Calculated properties

crystal	symmetry	case	observed	functional	remark	result
Al$_{4}$ScY$_{3}$	Im$\bar{3}$m	-	-	WC	doubtful: it includes the strain energy of another functional's geometry	formation energy referenced to the Pm$\bar{3}$m phases of YAl and ScAl 25.30 meV/atom
Mn$_{3}$Ta$_{2}$Si	P6$_{3}$/mmc	-	-	DFT-HSE06	-	near-Fermi-level density of states (DOS, window half-width ≈ 0.4 eV) 0.430 states/eV per atom; spin polarisation near the Fermi level -20.66 %; maximum spin magnetic moment on a single atom 2.573 Bohr magnetons
Zn$_{2}$Cd$_{2}$KAs$_{3}$	R$\bar{3}$m	-	-	DFT-r2SCAN	-	ΔE$_{f}$ -0.4 eV per atom
Pd$_{2}$Ta	-	thin (001)-oriented layer, around 12 angstroms thick, outermost palladium swapped out for nickel	-	DFT-PBEsol	-	electron work function 5.2 eV
ZnAuLaCa	F$\bar{4}$3m	-	-	mBEEF	-	near-Fermi-level density of states (DOS, window half-width ≈ 0.4 eV) 0.656 states/eV per atom
MgLaAu4Zn2	R-3m	-	-	PET-MAD-S 1.6 (machine-learned potential)	-	lowest zone-center optical phonon frequency (negative if imaginary) 46.40 cm-1
Sr2PdNi3As4	P-4m2	neutral Ni vacancy (4-fold site), 30-atom cell, from the pure elements	-	DFT-PBEsol	-	E$_{f}$ 0.5 eV
ZrHf$_{2}$Ba$_{3}$O$_{9}$	P$\bar{3}$m1	V$_{\mathrm{Ba}}^{0}$ (site 2 of 2), periodic cell with 45 atoms	-	sX-LDA	-	calculated E$_{gap}$ (HOMO-LUMO) 0.000 eV; net spin magnetisation per cell 2 Bohr magnetons
AlFe$_{3}$Y$_{2}$	P6$_{3}$/mmc	(10$\bar{1}$0) surface plane, slab thickness = 4.5 Å	-	vdW-DF2	-	calculated E$_{gap}$ 0.0 eV
SrNbNO2	Ima2	S substituting for N, 1 in 6	undoped SrNbNO2 (phase not stated): band gap = 1.8 eV	DFT-HSE06	-	calculated width of the largest electronic gap close to E$_{F}$ 1.998 eV; calculated E$_{gap}$ (HOMO-LUMO) 0.000 eV
Pt7Sn3	C2/m	(100) surface, 7.6 Å film	-	N12	doubtful: it includes the strain energy of another functional's geometry	surface formation energy 1.1 J m-2
Bi$_{2}$Pb$_{2}$S$_{5}$	P$\bar{3}$m1	2D form, 1-layer	-	DFT-HSE06	-	E$_{vac}$ − E$_{VBM}$ 6.5 eV